Computed values

When tetragonal Ti₂ZrC₃ (I4/mmm, tetragonal) (on the lattice of Ti2VC3) is calculated with DFT-PBEsol (remark: doubtful), the in-plane Drude plasma frequency is 3.256 eV. We ran DFT-PBEsol on β-LiAl (+3% uniaxial strain along [111]) (remark: doubtful) and found that its in-plane Drude plasma frequency is 2.927 eV.